First-principles data

- diffusion of the pair of substitutional S and a vacancy on Si sites along the (113) twin boundary in C54 TiSi2, a shortest, c longest: r²SCAN (remark: not checked against measurements) defect segregation energy, E_seg, from the TiSi2 bulk to the boundary (negative for attraction) -1.84 eV